compound  system  method  remark  mean linear lattice strain if the cell were freed [%]  lattice strain along c if the cell were freed [%]  lattice strain perpendicular to c if the cell were freed [%]  linear lattice strain per dopant density [Å³]  calculated change in the band gap from the dopants' lattice strain alone [eV]
ZnO (space group P63mc) doped with 2.6×10²¹ cm⁻³ Sn (6.25% of the Zn sublattice)  host at its undoped r2SCAN lattice constants, with an ordered array of neutral impurities  r2SCAN  not checked against measurements  0.913  1.702  0.519  3.45  -0.055
ZnO (space group P63mc) doped with 2.6×10²¹ cm⁻³ B (6.25% of the Zn sublattice)  host at its undoped r2SCAN lattice constants, with an ordered array of neutral impurities  r2SCAN  not checked against measurements  -1.056  -1.234  -0.967  -3.99  0.050